Simulation summary

| Crystal | Case | Method | Remark | C_Q(¹⁷O) [MHz] | EFG asymmetry parameter η |
|---|---|---|---|---|---|
| InGaZnO4 in the amorphous state | O atom (bonded to 2 Ga and 1 Zn; 3.18 Å from the defect) at an O vacancy holding one H (charge -1; as H on metal; the missing O was bonded to 1 In, 1 Ga and 1 Zn; nearest metals Ga at 1.4 Å, In at 1.7 Å, Zn at 2.2 Å, Zn at 3.3 Å and In at 3.5 Å) | DFT (r2SCAN) | such values missed their lab check; a learned potential made the glass; metals trap two of the electrons, and in HSE06 such forms are almost never as stable as charge +1 | 3.95 | 0.55 |